r2SCAN gives the ordered AlP0.5As0.5 (11-20) surface (#160) (4.0 Å slab) an ionization potential of 6.10 eV.